compound; space group; method; result
In3GaSn; P21/m; DFT-r2SCAN; "electrons per atom (filled shells, Ga 4p) 2.0; band centre from the Fermi level (filled shells, Ga 4p) -3.51 eV; electrons per atom (filled shells, Sn 5s) 1.6; band centre from the Fermi level (filled shells, Sn 5s) -6.44 eV; electrons per atom (filled shells, Sn 5p) 2.3; band centre from the Fermi level (filled shells, Sn 5p) -3.09 eV"
C5H17N2NaO11P2; P-1; r2SCAN+rVV10; "electrons per atom (filled shells, C 2p) 2.8; band centre from the valence band top (filled shells, C 2p) -5.09 eV; electrons per atom (filled shells, P 3p) 1.4; band centre from the valence band top (filled shells, P 3p) -5.42 eV; electrons per atom (filled shells, O 2p) 5.0; band centre from the valence band top (filled shells, O 2p) -3.38 eV"
NaCl-type PaN; -; DFT-r2SCAN; "electrons per atom (filled shells, Pa 6d) 2.2; band centre from the Fermi level (filled shells, Pa 6d) -3.31 eV; electrons per atom (filled shells, Pa 5f) 1.6; band centre from the Fermi level (filled shells, Pa 5f) -1.86 eV; electrons per atom (filled shells, N 2p) 3.7; band centre from the Fermi level (filled shells, N 2p) -4.30 eV"
Sc2Ga9Al; P4/mmm; DFT-r2SCAN; "electrons per atom (filled shells, Sc 3d) 2.1; band centre from the Fermi level (filled shells, Sc 3d) -2.29 eV; electrons per atom (filled shells, Ga 4s) 1.1; band centre from the Fermi level (filled shells, Ga 4s) -6.06 eV; electrons per atom (filled shells, Ga 4p) 2.0; band centre from the Fermi level (filled shells, Ga 4p) -4.07 eV"
GaPuO3; Pnma; r2SCAN+U; "electrons per atom (filled shells, Pu 5f) 5.2; band centre from the valence band top (filled shells, Pu 5f) -1.06 eV; electrons per atom (filled shells, O 2p) 4.9; band centre from the valence band top (filled shells, O 2p) -4.45 eV"
Rb2CeCl4F2; C2/m; r2SCAN+rVV10; "electrons per atom (filled shells, Cl 3p) 5.5; band centre from the valence band top (filled shells, Cl 3p) -0.90 eV; electrons per atom (filled shells, F 2p) 5.4; band centre from the valence band top (filled shells, F 2p) -2.81 eV"
PbCu2SiS4; P3221; DFT-r2SCAN; "electrons per atom (filled shells, S 3p) 4.8; band centre from the valence band top (filled shells, S 3p) -3.90 eV"
C2H6N8O5; P-1; r2SCAN+rVV10; "electrons per atom (filled shells, N 2p) 2.8; band centre from the valence band top (filled shells, N 2p) -5.40 eV"
C10H12F6O6; P21; r2SCAN+rVV10; "electrons per atom (filled shells, C 2p) 2.3; band centre from the valence band top (filled shells, C 2p) -4.83 eV; electrons per atom (filled shells, H 1s) 0.6; band centre from the valence band top (filled shells, H 1s) -4.28 eV; electrons per atom (filled shells, O 2p) 4.6; band centre from the valence band top (filled shells, O 2p) -3.14 eV"
C11H14N2O6S; P21; r2SCAN+rVV10; "electrons per atom (filled shells, C 2p) 2.6; band centre from the valence band top (filled shells, C 2p) -5.12 eV; electrons per atom (filled shells, H 1s) 0.6; band centre from the valence band top (filled shells, H 1s) -6.02 eV; electrons per atom (filled shells, O 2p) 4.6; band centre from the valence band top (filled shells, O 2p) -3.88 eV"
Nd2(CO3)3; I213; DFT-r2SCAN; "electrons per atom (filled shells, Nd 5d) 1.1; band centre from the valence band top (filled shells, Nd 5d) -3.00 eV; electrons per atom (filled shells, C 2p) 1.4; band centre from the valence band top (filled shells, C 2p) -5.31 eV; electrons per atom (filled shells, O 2p) 4.7; band centre from the valence band top (filled shells, O 2p) -2.56 eV"
Li2CdGe; Fm-3m; DFT-r2SCAN; "electrons per atom (filled shells, Cd 4d) 10; band centre from the Fermi level (filled shells, Cd 4d) -9.28 eV; electrons per atom (filled shells, Ge 4s) 1.7; band centre from the Fermi level (filled shells, Ge 4s) -8.11 eV; electrons per atom (filled shells, Ge 4p) 3.9; band centre from the Fermi level (filled shells, Ge 4p) -2.17 eV"
Ba6Rh2IBr3; C2/m; r2SCAN+rVV10; "electrons per atom (filled shells, Ba 5p) 5.9; band centre from the Fermi level (filled shells, Ba 5p) -14.49 eV; electrons per atom (filled shells, Rh 4d) 9.1; band centre from the Fermi level (filled shells, Rh 4d) -2.06 eV; electrons per atom (filled shells, I 5p) 5.7; band centre from the Fermi level (filled shells, I 5p) -5.47 eV"
Au3GeP7; P21/m; DFT-r2SCAN; "electrons per atom (filled shells, Au 5d) 9.6; band centre from the Fermi level (filled shells, Au 5d) -5.15 eV; electrons per atom (filled shells, Ge 4s) 1.5; band centre from the Fermi level (filled shells, Ge 4s) -9.20 eV; electrons per atom (filled shells, Ge 4p) 2.6; band centre from the Fermi level (filled shells, Ge 4p) -4.78 eV"
Mn4GeS8; R-3m; DFT-r2SCAN; "electrons per atom (filled shells, Mn 3d) 5.3; band centre from the Fermi level (filled shells, Mn 3d) -3.85 eV; electrons per atom (filled shells, Ge 4s) 1.7; band centre from the Fermi level (filled shells, Ge 4s) -7.70 eV; electrons per atom (filled shells, Ge 4p) 1.9; electrons per atom (filled shells, S 3p) 4.6"
C3H18ClLaNO13P3; Cc; r2SCAN+rVV10; "electrons per atom (filled shells, La 4f) 0.2; band centre from the valence band top (filled shells, La 4f) -2.05 eV; electrons per atom (filled shells, C 2p) 3.2; band centre from the valence band top (filled shells, C 2p) -4.37 eV; electrons per atom (filled shells, P 3p) 1.3; band centre from the valence band top (filled shells, P 3p) -4.77 eV"
BaAu2Sn; R-3m; DFT-r2SCAN; "electrons per atom (filled shells, Ba 5p) 6.0; band centre from the Fermi level (filled shells, Ba 5p) -13.89 eV; electrons per atom (filled shells, Au 5d) 9.8; band centre from the Fermi level (filled shells, Au 5d) -4.57 eV; electrons per atom (filled shells, Sn 5s) 1.7; band centre from the Fermi level (filled shells, Sn 5s) -7.34 eV"
CrRh3Ir12; P4/mmm; DFT-r2SCAN; "electrons per atom (filled shells, Cr 3d) 5.0; band centre from the Fermi level (filled shells, Cr 3d) -2.51 eV; electrons per atom (filled shells, Rh 4d) 8.1; band centre from the Fermi level (filled shells, Rh 4d) -3.54 eV; electrons per atom (filled shells, Ir 5d) 7.8; band centre from the Fermi level (filled shells, Ir 5d) -3.82 eV"
Ce2Cl5F2; Cmmm; r2SCAN+U; "electrons per atom (filled shells, F 2p) 5.4; band centre from the valence band top (filled shells, F 2p) -4.80 eV"
YRhPdZn; F-43m; DFT-r2SCAN; "electrons per atom (filled shells, Zn 3d) 10; band centre from the Fermi level (filled shells, Zn 3d) -7.32 eV"
Au14ZnGa; Cmmm; DFT-r2SCAN; "electrons per atom (filled shells, Au 5d) 9.8; band centre from the Fermi level (filled shells, Au 5d) -4.51 eV; electrons per atom (filled shells, Zn 3d) 10; band centre from the Fermi level (filled shells, Zn 3d) -7.85 eV; electrons per atom (filled shells, Ga 4s) 1.4; band centre from the Fermi level (filled shells, Ga 4s) -6.75 eV"
Y6Ge3SeS2; C2/m; DFT-r2SCAN; "electrons per atom (filled shells, Y 4d) 1.9; electrons per atom (filled shells, Ge 4s) 1.4; band centre from the Fermi level (filled shells, Ge 4s) -7.85 eV; electrons per atom (filled shells, Ge 4p) 3.2; band centre from the Fermi level (filled shells, Ge 4p) -1.40 eV; electrons per atom (filled shells, Se 4p) 4.7"
Ta2Ru5B2As; P4/mbm; DFT-r2SCAN; "electrons per atom (filled shells, Ta 5d) 3.7; band centre from the Fermi level (filled shells, Ta 5d) -3.27 eV; electrons per atom (filled shells, Ru 4d) 7.2; band centre from the Fermi level (filled shells, Ru 4d) -3.46 eV; electrons per atom (filled shells, B 2p) 2.5; band centre from the Fermi level (filled shells, B 2p) -4.99 eV"
Ru5Al6Ge; Immm; DFT-r2SCAN; "electrons per atom (filled shells, Ru 4d) 7.7; band centre from the Fermi level (filled shells, Ru 4d) -2.70 eV; electrons per atom (filled shells, Al 3p) 2.0; band centre from the Fermi level (filled shells, Al 3p) -4.52 eV; electrons per atom (filled shells, Ge 4s) 1.3; band centre from the Fermi level (filled shells, Ge 4s) -9.40 eV"
Mg2CrSbO6; P21/m; r2SCAN+U; "electrons per atom (filled shells, Cr 3d) 4.1; band centre from the valence band top (filled shells, Cr 3d) -2.27 eV; electrons per atom (filled shells, Sb 5s) 0.7; band centre from the valence band top (filled shells, Sb 5s) -9.36 eV; electrons per atom (filled shells, Sb 5p) 1.1; band centre from the valence band top (filled shells, Sb 5p) -6.12 eV"
C8H4IO3Re; P212121; r2SCAN+rVV10; "electrons per atom (filled shells, Re 5d) 5.7; band centre from the valence band top (filled shells, Re 5d) -2.25 eV; electrons per atom (filled shells, H 1s) 0.6; band centre from the valence band top (filled shells, H 1s) -6.42 eV; electrons per atom (filled shells, C 2p) 2.6; band centre from the valence band top (filled shells, C 2p) -5.02 eV"
Ag3GaAl2; P21/m; DFT-r2SCAN; "electrons per atom (filled shells, Al 3p) 2.3; band centre from the Fermi level (filled shells, Al 3p) -4.20 eV"
Ti2NbBi; P4/mmm; DFT-r2SCAN; "electrons per atom (filled shells, Ti 3d) 2.9; band centre from the Fermi level (filled shells, Ti 3d) -1.41 eV; electrons per atom (filled shells, Nb 4d) 4.5; band centre from the Fermi level (filled shells, Nb 4d) -1.54 eV; electrons per atom (filled shells, Bi 6s) 1.6; band centre from the Fermi level (filled shells, Bi 6s) -11.95 eV"
Np2SnF11; Ibam; r2SCAN+U; "electrons per atom (filled shells, Np 6d) 1.0; band centre from the Fermi level (filled shells, Np 6d) -6.23 eV; electrons per atom (filled shells, Np 5f) 3.8; band centre from the Fermi level (filled shells, Np 5f) -1.30 eV; electrons per atom (filled shells, Sn 5s) 0.6; band centre from the Fermi level (filled shells, Sn 5s) -9.65 eV"
NbO2; I41/a; DFT-r2SCAN; "electrons per atom (filled shells, Nb 4d) 2.8; band centre from the valence band top (filled shells, Nb 4d) -4.50 eV; electrons per atom (filled shells, O 2p) 4.9; band centre from the valence band top (filled shells, O 2p) -5.04 eV"
Mo2O4(PO4); P212121; r2SCAN+U; "electrons per atom (filled shells, Mo 4d) 3.4; band centre from the Fermi level (filled shells, Mo 4d) -5.66 eV; electrons per atom (filled shells, P 3p) 1.0; band centre from the Fermi level (filled shells, P 3p) -6.60 eV; electrons per atom (filled shells, O 2p) 4.8; band centre from the Fermi level (filled shells, O 2p) -4.35 eV"
Y4ZnIn3; P4/mmm; DFT-r2SCAN; "electrons per atom (filled shells, Y 4d) 2.2; band centre from the Fermi level (filled shells, Y 4d) -1.89 eV; electrons per atom (filled shells, Zn 3d) 9.9; band centre from the Fermi level (filled shells, Zn 3d) -7.28 eV; electrons per atom (filled shells, In 5s) 1.2; band centre from the Fermi level (filled shells, In 5s) -5.84 eV"